{"formula": "spinel ZnGa2O4", "sg": "Fd-3m", "case": "neutral Ga vacancy, 28-atom cell", "xc": "r²SCAN", "cell spin magnetic moment [μ_B]": 3, "max. atomic spin moment ms [μ_B]": 0.401}
{"formula": "Mo3 Nb1 S8", "sg": "Pmm2", "case": "P substitutional on S (P(S)) (site 3 of 4), 3.12% P-doped", "xc": "r²SCAN+D3(BJ)", "remark": "doubtful", "DOS near EF (about ±0.4 eV) [states/eV per atom]": 0.275}
{"formula": "Ti2SiGe", "sg": "P-6m2", "case": "neutral Ge vacancy, 36-atom cell, from the pure elements", "xc": "r²SCAN", "remark": "doubtful: it includes the strain energy of another functional's geometry", "defect formation enthalpy ΔHf [eV]": 2.65}
{"formula": "3C-Ag", "xc": "PBE", "DOS at the Fermi level [states/eV per atom]": 0.277, "average band velocity magnitude at EF [10⁵ m/s]": 14.05}
{"formula": "β-BaZn2As2", "sg": "I4/mmm", "xc": "PBE+D3(BJ)", "remark": "doubtful", "DOS near EF (about ±0.2 eV) [states/eV per atom]": 0.049}
{"formula": "Cl1 Re3 Se4", "sg": "P-1", "xc": "SevenNet-l3i5+D3(BJ) (machine-learned potential)", "mean atomic volume [A^3/atom]": 21.6}
{"formula": "NiSi2", "sg": "Fm-3m", "case": "(110) surface, 5.8 Å film", "xc": "revPBE", "vacuum work function [eV]": 4.78, "expt.": "NiSi2 (Fm-3m): work function 5.03 eV"}
{"formula": "TiPt3", "sg": "Cmmm", "case": "Zr substituting for Ti, under -0.5% of biaxial strain in the (110) plane, 12.5% Zr", "xc": "LDA", "DOS near EF (about ±0.4 eV) [states/eV per atom]": 0.504}